r2SCAN gives the t-HfO2(100) surface (3.6 Å slab) a ⟨dNN⟩ of 1.977 Å, a film thickness measured between the outermost atomic centers of 1.870 Å and a minimum nearest-neighbour distance of 1.977 Å.
HSE06@PBE predicts that the (11-20) surface of InGaAl2P4 [P3m1] (9.8 Å film) has an EA of 3.67 eV.